crystal & system & theory & remark & result \\
\hline
an O vacancy with added N near the interface of amorphous HfO2 on amorphous SiO2 & 1.2 Å into the amorphous HfO2 from interface 1 & HSE & one site in one model & total spin magnetic moment (q = 0) 1 μ_B; minimum bond length at the N atom (N–Hf bond), charge state 0 2.138 Å; IAO atomic charge of N for the defect in charge state 0 -0.69 e; peak single-atom spin from Hirshfeld population analysis, on N, in the 0 charge state 0.75 μ_B \\
N_C defect near the polar-face SiO$_{2}$/4H-SiC interface & 1.5 Å deep in 4H-SiC from interface 1, SiO$_{2}$ on the (0001) Si face, 4-fold Si-coordinated site & HSE & one site in one model & total spin magnetic moment (q = 0) 1 μ_B; minimum bond length at the N atom (N–Si bond), charge state 0 1.775 Å; IAO atomic charge of N for the defect in charge state 0 -1.03 e; peak single-atom spin from Hirshfeld population analysis, on Si, in the 0 charge state 0.49 μ_B \\